Simulation summary

tetragonal AgPbSeF (P4/nmm, tetragonal), +2% (001) biaxial strain
functional: r2SCAN+rVV10
hole mass (harmonic mean over directions): 0.597 m_e